According to vdW-DF3-opt2, YSeO3F(001) [P21/c] (3.5 Å film) has a calculated E_gap of 4.9 eV.